formula & space group & system & theory & remark & result \\
\hline
AlB2-type hafnium diboride & - & - & LDA & - & density of states within about 0.4 eV of the Fermi level 0.096 states/eV per atom \\
CaV$_4$O$_{10}$ & Pm & - & r2SCAN & - & lattice constant a 4.753 Å; lattice constant b 3.586 Å; lattice constant c 11.29 Å \\
Al$_2$Ge$_2$O$_7$ & P2$_1$/m & neutral aluminum antisite on the germanium site (site 1 of 2), supercell size: 44 atoms, reference: pure elements & r2SCAN+rVV10 & - & defect formation energy -1.90 eV \\
Sr$_2$Ag$_3$InBi$_4$ & C222 & silver-site palladium (4-fold site), sublattice concentration 1/9 & PBEsol & - & density of states within about 0.4 eV of the Fermi level 0.324 states/eV per atom \\
SrAuP & P6$_3$/mmc & (11$\bar{2}$0)-oriented surface, film thickness 8.6 Å & HSE06 & - & electron affinity 2.79 eV \\
MgTiZn$_6$ & P4/mmm & neutral zinc antisite on the magnesium site, supercell size: 32 atoms, reference: pure elements & PET-MAD-S 1.6 (machine-learned potential) & - & defect formation energy 0.31 eV \\
TaPd$_7$ & C2/m & palladium-site lithium (next to 8 Pd and 4 Ta), sublattice concentration 1/28 & r2SCAN & - & density of states within about 0.4 eV of the Fermi level 0.469 states/eV per atom \\
SnGeTe$_3$ & Ima2 & tin-site bismuth, sublattice concentration 1/6 & PBEsol & - & density of states within about 0.4 eV of the Fermi level 0.384 states/eV per atom \\
Cu2ZnGeS2Te2 & Fmm2 & - & LDA & - & density of states within about 0.4 eV of the Fermi level 0.169 states/eV per atom \\
Hf$_4$TaSe$_5$Te$_5$ & P3m1 & neutral missing tellurium atom (site 3 of 5), 45-atom host supercell & r2SCAN+D3(BJ) & doubtful: the cells may differ in a second way, such as a distortion that only some of them made, so their differences needn't come from the stated change & largest shift of a host atom 0.530 Å \\
Hf2WAl3 & R-3m & - & r2SCAN+SOC & - & density of states within about 0.4 eV of the Fermi level 0.561 states/eV per atom \\
cubic cesium cadmium bromide & - & - & LAK & - & mean electron mass 0.21 m_e \\